ordered Al0.25In0.75N in P-43m by revTPSS -> energy of mixing ΔE_mix (reference states: AlN and InN, both in space group F-43m) 32.79 meV/atom